Computed values

ditantalum boride (01-11) surface (space group P-3m1)
functional: r²SCAN
surface energy: 2.69 J m⁻²

NaBaPdAlS4 (space group I-4)
functional: HSE06
net spin moment: 0.00 μB/atom